Compound, Space group, Theory, Theoretical excess of the optical onset over the energy gap [eV], Direct absorption edge (α = 10 μm⁻¹) [eV], "Linear absorption coefficient (direct transitions, 589 nm) [per μm]", Theoretical maximum power conversion efficiency of a 0.5 μm thick solar cell from direct absorption [%]
TlRb2As, P2_1/m, r²SCAN+rVV10 shifted to the HSE06 gap, 0.01, 1.58, 24, 30.1